rock-salt germanium telluride / AM05 / calculated band gap 0.18 eV; vs observed: GeTe (R3m): optical gap 0.8 eV (crystalline, approximate absorption edge, probably Burstein-shifted above the true gap)
PbZr3C2Ge2 (space group Cmm2) / PET-MAD-S 1.6 (machine-learned potential) / formation energy -0.01 eV per atom
InAlPAs (space group R3m, no. 160) / PBEsol+D3 / formation energy -0.34 eV per atom
vanadium nitride (space group P6<sub>3</sub>/mmc, no. 194) / r2SCAN+rVV10 / density of states within about 0.2 eV of the Fermi level 0.348 states/eV per atom
TlAlPAs (space group Pmm2, no. 25) / PBEsol / volume 24.7 Å³ per atom
CuPt-ordered In<sub>0.5</sub>Ga<sub>0.5</sub>Sb / PBEsol (remark: doubtful: the k-mesh, or the interpolation on it, may be too coarse) / shear modulus (Hill average) 23.00 GPa / Young's modulus (Hill average) 59.17 GPa / Poisson's ratio (Hill average) 0.286 / Vickers hardness (empirical estimate) 3.473 GPa / longitudinal speed of sound in a polycrystal 3.696 km/s / transverse speed of sound in a polycrystal 2.022 km/s
GeSi3C4 (space group P3m1), -0.5% biaxial strain in the (0001) plane / PBEsol / static dielectric constant 10.6
HgCd<sub>2</sub>S<sub>2</sub>Se (space group P3m1, no. 156), (0001) in-plane biaxial strain of -2.4% / HSE06 / calculated smallest direct gap 1.145 eV
YScAl2N4 (space group Cm) / r2SCAN / volume 11.0 Å³ per atom
InGaO<sub>3</sub> (space group Cm, no. 8), uniaxial [010] strain of -1% / HSEsol (remark: doubtful: it includes the strain energy of another functional's geometry) / energy relative to the unstrained cell -0.859 meV/atom
rutile titanium dioxide, (110) in-plane biaxial strain of -1.5% / LDA / lowest optical phonon at the zone centre (negative if imaginary) 102.2 cm⁻¹ / mean electronic relative permittivity 7.961 / long-wavelength refractive index (mean over directions) 2.822; vs observed: unstrained TiO2 (rutile, P42/mnm): electronic permittivity 7.37 (weighted mean over directions), refractive index 2.616 (at 589 nm, lower of two principal indices)
Li2Co3SbO8 (space group R-3m) / PBE (remark: doubtful: it includes the strain energy of another functional's geometry) / formation energy -1.33 eV per atom